Computed values

La3PdZn2 (P4/mmm)
functional: r²SCAN
field gradient Vzz (Pd): -2.23 ×10²¹ V/m²
field gradient's asymmetry (Pd): 0.00
quadrupole coupling size (Pd): 35.6 MHz
highest NQR line (Pd): 10.7 MHz
field gradient Vzz (Zn): 0.83 ×10²¹ V/m²
field gradient's asymmetry (Zn): 0.00

CeZn2Al2 (I4/mmm)
functional: r²SCAN
field gradient Vzz (Al): -1.87 ×10²¹ V/m²
field gradient's asymmetry (Al): 0.01
quadrupole coupling size (Al): 6.61 MHz
highest NQR line (Al): 1.98 MHz

La3SbAsN (P21/m)
functional: r2SCAN+rVV10
field gradient Vzz (Sb): 11.2 ×10²¹ V/m²
field gradient's asymmetry (Sb): 0.15
quadrupole coupling size (Sb): 148 MHz
highest NQR line (Sb): 44.1 MHz
field gradient Vzz (As): 1.87 ×10²¹ V/m²
field gradient's asymmetry (As): 0.50

VRh4Pt2 (C2/m)
functional: r²SCAN
field gradient Vzz (V): -0.84 ×10²¹ V/m²
field gradient's asymmetry (V): 0.91
quadrupole coupling size (V): 1.06 MHz
highest NQR line (V): 0.207 MHz

VMo3Se8 (P-6m2)
functional: r2SCAN+rVV10
field gradient Vzz (V): -5.40 ×10²¹ V/m²
field gradient's asymmetry (V): 0.00
quadrupole coupling size (V): 6.79 MHz
highest NQR line (V): 1.46 MHz

tetragonal Pr2MoO6 (I41/acd)
functional: r²SCAN
field gradient Vzz (Mo): -10.8 ×10²¹ V/m²
field gradient's asymmetry (Mo): 0.00
quadrupole coupling size (Mo): 5.76 MHz
highest NQR line (Mo): 1.73 MHz

Cs3Y3HfS8 (R-3m)
functional: r2SCAN+rVV10
field gradient Vzz (Cs): -16.8 ×10²¹ V/m²
field gradient's asymmetry (Cs): 0.37
quadrupole coupling size (Cs): 1.39 MHz
highest NQR line (Cs): 0.294 MHz
field gradient Vzz (Y): 3.25 ×10²¹ V/m²
field gradient's asymmetry (Y): 0.31

VWSe2S2 (P-6m2)
functional: r2SCAN+rVV10
field gradient Vzz (V): -5.00 ×10²¹ V/m²
field gradient's asymmetry (V): 0.00
quadrupole coupling size (V): 6.28 MHz
highest NQR line (V): 1.35 MHz
field gradient Vzz (W): -18.9 ×10²¹ V/m²
field gradient's asymmetry (W): 0.00